Calculated properties

Crystal; Case; Functional; r(Re-Cl) at the TS, bond formed [Å]; Re–Cl distance at the saddle point, shorter of two bonds broken by the reaction [Å]; Re-Cl distance at the transition state, a bond that the reaction breaks, longer of two [Å]; Lower bound on the imaginary frequency of the transition state [cm^-1]
(0001) surface of rhenium carrying 3.8 Cl per nm² on the terrace; etch step *ReCl4 + *Cl → ReCl5(g) (the Re is an adatom, and takes Cl from the terrace), 1.05 nm² cell; r2SCAN+rVV10; 3.21; 3.28; 4.32; 116